Calculations on the Ba1 Mg2 Sn2(100) surface (space group P4/nmm) (9.7 Å thin film) with hybrid DFT (HSE06) yield a WF of 3.53 eV.